First-principles data

Rh (space group Fm-3m), (111) cleavage with H occupying interstitial sites on the fracture plane, Γ_H = 5.33 nm⁻² (1 per 3 primitive 2D cells), cell charge q = 0, cleaved between atomic planes spaced by 2.19 Å
functional: r2SCAN+rVV10 on r2SCAN geometries
remark: not checked against measurements; r2SCAN probably overstates the clean faces' magnetism
relaxed work of separation (both faces together): 4.60 J/m²

NbC (space group Fm-3m), cleavage on the (111) plane, cut between atomic planes 1.29 Å apart, with C outermost on one side and Nb on the other
functional: RPBE on rescaled r2SCAN geometries
remark: not checked against measurements; may be of another magnetic state; may depend on the slab's thickness
relaxed work of separation (both faces together, in the 1×1 cell): 7.51 J/m²